{"formula": "Mg2Pd6B", "sg": "P-3m1", "xc": "DFT (r2SCAN)", "magnetic moment [μB/atom]": 0.00}